r²SCAN predicts that CaPtIrO6 (space group P-31c) has a m_e* (∥ ab) of 5.0 m₀.
r2SCAN+rVV10 gives Ba2 S2 Sn1 Te2 (space group P2_1/m, monoclinic) an electron effective mass along a direction 2° from [001] of 0.16 m₀, a conduction-band effective mass 2° off the bc-plane normal of 0.96 m₀ and a conduction-band effective mass along b of 1.2 m₀.
r²SCAN gives Ca1 O3 (space group Aea2, orthorhombic) a conduction-band effective mass along b of 0.94 m₀, an electron effective mass m_e* along the a direction of 2.0 m₀ and an electron effective mass m_e* along the c direction of 2.4 m₀.
r²SCAN gives Cd1 K2 Pb1 (space group Cmcm, orthorhombic) an electron effective mass m_e* along the c direction of 0.25 m₀, an electron effective mass m_e* along the a direction of 0.66 m₀ and a conduction-band effective mass along b of 1.8 m₀.
r2SCAN+rVV10 predicts that K2 S3 Zr1 (space group Cmcm, orthorhombic) has an electron effective mass m_e* along the c direction of 0.32 m₀, an electron effective mass m_e* along the a direction of 1.9 m₀ and a conduction-band effective mass along b of 4.5 m₀.
r²SCAN predicts that rubidium hexafluorostannate (Rb2SnF6) (space group P-3m1, trigonal) has a m_e* (∥ ab) of 0.66 m₀ and an electron effective mass m_e* along the c direction of 0.72 m₀.
r2SCAN+rVV10 gives As1 Au1 K1 Rb1 (space group Ama2, orthorhombic) an electron effective mass m_e* along the a direction of 0.17 m₀, an electron effective mass m_e* along the c direction of 0.62 m₀ and a conduction-band effective mass along b of 1.0 m₀.
r2SCAN+rVV10 predicts that C9H20Br4ClN (space group I-4, tetragonal) has a m_e* (∥ ab) of 1.2 m₀ and an electron effective mass m_e* along the c direction of 0.88 m₀.
r2SCAN+U predicts that Ca2CoVO6 (space group P21/m) has a conduction-band effective mass along b of 2.6 m₀, a [101]-direction electron mass of 2.7 m₀ and a [10−1]-direction electron mass of 5.6 m₀.
r2SCAN+U predicts that Ba2 Cr1 F6 (space group P2_1/c, monoclinic) has an electron effective mass m_e* along the c direction of 40 m₀.
r2SCAN+rVV10 predicts that rhombohedral CsGeBr3 (space group R3m) has a m_e* (∥ ab) of 0.37 m₀ and an electron effective mass m_e* along the c direction of 0.24 m₀.
r2SCAN+rVV10 gives C8H20Cl3NPd (space group Immm) an electron effective mass m_e* along the a direction of 7.2 m₀ and a conduction-band effective mass along b of 49 m₀.
r2SCAN+U predicts that Fe1 Ni1 O12 V4 (space group C2, monoclinic) has an electron effective mass along a direction 14° from [001] of 4.1 m₀, a conduction-band effective mass 14° off the bc-plane normal of 12 m₀ and a conduction-band effective mass along b of 15 m₀.
r2SCAN+U+rVV10 predicts that CsTlMn2Cl6 (space group C2/c) has an electron effective mass at 14° from c* of 2.0 m₀, an effective mass m_n* for electrons 14° away from the a axis of 3.4 m₀ and a conduction-band effective mass along b of 6.4 m₀.
r²SCAN predicts that magnesium nitrate (Mg(NO3)2) (space group Pca2_1, orthorhombic) has an electron effective mass m_e* along the c direction of 5.0 m₀ and an electron effective mass m_e* along the a direction of 32 m₀.
r²SCAN gives Cu2 Na2 S4 U1 (space group C2/m, monoclinic) a conduction-band effective mass along b of 4.3 m₀ and an effective mass m_n* for electrons 4° away from the a axis of 20 m₀.